With HSE06 (partly with r²SCAN force constants) + T-matrix, we obtain for tungsten on the carbon site (W(C)) in 3C-carborundum (charge +2, W relaxed off the site) (remark: not checked against measurements; the defect's scattering is probably a little low; a weak resonance can come from the cell's size; from a small supercell, whose images affect the defect strongly) a resonant frequency of phonon–defect scattering of 3.6 THz.